MnFe6Ge (P-6m2) | DFT (r2SCAN) | maximum local magnetic moment: 3.90 μ_B | volume magnetization μ0M: 1.24 T | unsigned degree of spin polarisation at EF: 7 % | energy by which FM order is favored over the best competing order: -39 meV per magnetic atom
Co2NbTe2 (Pnma) | r2SCAN+rVV10 | maximum local magnetic moment: 1.24 μ_B | volume magnetization μ0M: 0.00 T | unsigned degree of spin polarisation at EF: 0.00 % | energy by which FM order is favored over the best competing order: -19 meV per magnetic atom
hexagonal GdCl3 | DFT (r2SCAN) (remark: the magnetic order is undecided) | maximum local magnetic moment: 6.98 μ_B | volume magnetization μ0M: 0.83 T | energy by which FM order is favored over the best competing order: 0.0 meV per magnetic atom; vs expt.: saturation magnetisation = 0.845 T (maximum (low-temperature limit) value)
La16RuO16Se3S8 (Cm) | DFT (r2SCAN) (remark: the magnetic order is undecided) | maximum local magnetic moment: 1.26 μ_B | volume magnetization μ0M: 0.03 T | energy by which FM order is favored over the best competing order: 0.0 meV per magnetic atom
Co4Ga3Ge (R3) | DFT (r2SCAN) | maximum local magnetic moment: 0.98 μ_B | volume magnetization μ0M: 0.38 T | unsigned degree of spin polarisation at EF: 72 % | energy by which FM order is favored over the best competing order: 21 meV per magnetic atom
La4MgMo2O12 (P-1) | r2SCAN+U | maximum local magnetic moment: 0.50 μ_B | volume magnetization μ0M: 0.00 T | energy by which FM order is favored over the best competing order: -2 meV per magnetic atom
CoIn2 (Fddd) | r2SCAN+rVV10 (remark: the magnetic order is undecided) | maximum local magnetic moment: 1.49 μ_B | volume magnetization μ0M: 0.00 T | unsigned degree of spin polarisation at EF: 0.00 % | energy by which FM order is favored over the best competing order: -8 meV per magnetic atom
Ni2FeSe4 (C2/m) | DFT (r2SCAN) | maximum local magnetic moment: 3.31 μ_B | volume magnetization μ0M: 0.16 T | unsigned degree of spin polarisation at EF: 62 % | energy by which FM order is favored over the best competing order: 25 meV per magnetic atom
ScMoO4 (Pbcn) | DFT (r2SCAN) | maximum local magnetic moment: 0.51 μ_B | volume magnetization μ0M: 0.00 T | energy by which FM order is favored over the best competing order: -3 meV per magnetic atom
Lu2Co2Al (Immm) | DFT (r2SCAN) | maximum local magnetic moment: 1.04 μ_B | volume magnetization μ0M: 0.00 T | unsigned degree of spin polarisation at EF: 0.00 % | energy by which FM order is favored over the best competing order: -14 meV per magnetic atom
FeZr23N12 (Pmm2) | DFT-PBEsol | maximum local magnetic moment: 2.11 μ_B | volume magnetization μ0M: 0.00 T | unsigned degree of spin polarisation at EF: 0.00 % | energy by which FM order is favored over the best competing order: -30 meV per magnetic atom
Ba2NiWO6 (Fm-3m) | r2SCAN+rVV10 | maximum local magnetic moment: 1.67 μ_B | volume magnetization μ0M: 0.00 T | energy by which FM order is favored over the best competing order: -22 meV per magnetic atom; vs expt.: ordered moment = 2.3 μB (perovskite, for Ni, neutron diffraction)